Calculated properties

[HSE06] m-hafnium dioxide, nickel interstitial defect (Niᵢ), charge +3, spin 1/2, about C1 symmetry, nucleus: Ni with 4 O at 1.83 Å and 2 Hf at 2.56 to 2.61 Å, part of the defect and with the most spin (remark: transition-metal guests' couplings missed their lab check; the orbital term is left out, and may be large): ⁶¹Ni anisotropic hyperfine interaction constant b (A_∥ = a + 2b) = -67.6 MHz